Computed values

- thermal ALD of Ir on Ir(111) from Ir(MeCp)(chd), then O2, doses: 10 Pa for 2 s then 100 Pa for 10 s, with 5 s purges, chd: 1,3-cyclohexadiene: a mean-field microkinetic model on optB88-vdW//rev-vdW-DF2 (worse than guessing on published processes) (remark: this model missed its lab check; the model has no sink for the precursor's carbon, so any that stays limits growth; no sign that the precursor is stable; the window has gaps; near this end, the outcome rests on a by-product's vapour pressure, which is very unsure) highest temperature of the ALD window (scanned from 50 to 400 °C) 400 °C
- thermal ALD of Ru on Ru(0001) from Ru(C6H6)(tmm), then O3, doses: 10 Pa for 2 s then 100 Pa for 10 s, with 5 s purges, tmm: trimethylenemethane: a mean-field microkinetic model on optB88-vdW//rev-vdW-DF2 (worse than guessing on published processes) (remark: this model missed its lab check; the model has no sink for the precursor's carbon, so any that stays limits growth; no sign that the precursor is stable) highest temperature of the ALD window (scanned from 50 to 400 °C) 400 °C